Simulation summary

When Zr3SnO8 [I-42m, tetragonal] is calculated with r²SCAN, the static dielectric constant ε0 is 65.5. We ran r2SCAN+rVV10 on In2AsP [I-42d, tetragonal] and found that its rigidity modulus is 31 GPa and its Young's modulus (Y) is 81 GPa.